Computed values

Calculations on CdMn$_3$SeS$_3$ (#156) with hybrid DFT (HSE06) yield a theoretical bandgap energy of 2.11 eV.
With DFT (r2SCAN), we obtain for ZrHgTl6 (P4mm) a theoretical bandgap energy of 0.00 eV.